- V2O5 (vanadia) (space group Pmmn), +1% uniaxial strain along [100]: LDA harmonic average of the effective mass of holes over crystal directions 1.768 m_e, energy difference ΔE with respect to the unstrained lattice 0.798 meV atom⁻¹, tension-positive uniaxial stress 2.194 GPa
- Zn5S2Te3 (space group R3m): r²SCAN harmonic average of the effective mass of holes over crystal directions 0.280 m_e